DFT results

[LDA] MoNb (space group Cmmm): density of states within about 0.2 eV of the Fermi level = 0.604 states/eV per atom, mean Fermi velocity = 7.979 10⁵ m/s
[GGA-PBE] (110) CdMgLi2 surface (space group Fm-3m), film thickness 9.5 Å (remark: doubtful): density of states within about 0.2 eV of the Fermi level = 0.458 states/eV per atom
[r²SCAN] (11-20) NbTaC2 surface (space group R-3m), film thickness 6.3 Å: density of states within about 0.2 eV of the Fermi level = 0.391 states/eV per atom
[GGA-PBEsol] Al2RhRu, film with its surfaces parallel to the (110) planes, ~10 Å thick, outermost Al replaced by Ti: density of states within about 0.2 eV of the Fermi level = 0.652 states/eV per atom
[GGA-PBEsol] molybdenum phosphide (space group P63/mmc): density of states within about 0.2 eV of the Fermi level = 0.431 states/eV per atom, mean Fermi velocity = 5.969 10⁵ m/s
[r²SCAN] W4Nb (space group I4/mmm): density of states within about 0.2 eV of the Fermi level = 0.317 states/eV per atom
[PW91] (10-10) delafossite CoPdO2 surface (space group R-3m), film thickness 4.1 Å: density of states within about 0.2 eV of the Fermi level = 0.992 states/eV per atom
[GGA-PBE] (010) WGeSi surface (space group Cmmm), film thickness 4.0 Å: density of states within about 0.2 eV of the Fermi level = 1.020 states/eV per atom
[GGA-PBE] Li2MnCoAs2 (space group P-4m2) (remark: doubtful): density of states within about 0.2 eV of the Fermi level = 0.580 states/eV per atom, spin polarisation near the Fermi level = 0.46 %, largest spin moment on one atom = 2.506 μB
[GGA-PBE] (11-20) AlAgCo surface (space group P3m1), film thickness 5.6 Å: density of states within about 0.2 eV of the Fermi level = 0.865 states/eV per atom, spin polarisation near the Fermi level = -55.04 %, largest spin moment on one atom = 1.564 μB
[GGA-PBEsol] CoAg (space group P-6m2), (11-20) surface, 6.7 Å film: density of states within about 0.2 eV of the Fermi level = 1.182 states/eV per atom, spin polarisation near the Fermi level = -73.86 %, largest spin moment on one atom = 1.819 μB
[AM05] (010) NiIrSi2 surface (space group Pmc21), film thickness 17.9 Å: density of states within about 0.2 eV of the Fermi level = 0.378 states/eV per atom